First-principles data

transition-state theory on HSE06-D3(BJ)//r²SCAN+rVV10 gives the reaction F* + HfCl4 → Cl* + HfFCl3 on non-crystalline HfO₂ with an areal fluorine density of 6.7 atoms nm⁻² (cell footprint 1.19 nm², gas pressure set to 10 Pa) (remark: r2SCAN+rVV10 missed its lab check on sticking probabilities; one patch of a glass that a learned potential made; the saddle may be that of another motion; the slab has a lower form) a log10 of the reverse rate constant in s⁻¹ (250 °C) of 6.7.
transition-state theory on r²SCAN+rVV10 predicts that the reaction Hf(OtBu)4 → C16H35HfO4* + H* (by C-H scission, on the surface's metal atoms; Hf(OtBu)4 = tetrakis(tert-butoxo)hafnium) on ruthenium (0001) surface with an ordered (2×2) oxygen adlayer in hcp hollows at 1/4 monolayer coverage (cell footprint 1.76 nm², gas pressure set to 10 Pa) (remark: this method missed its lab check on sticking probabilities; other bonds change too; with estimated vibrations) has a log10 of the reverse rate constant in s⁻¹ (250 °C) of 6.6.